Calculations on GaAuO2 [P6_3/mmc, No. 194] with r²SCAN shifted to the HSE06 gap yield a real part of the refractive index at 589 nm with the electric field perpendicular to c of 3.06 and an index of refraction for c-polarized light (589 nm) of 2.39.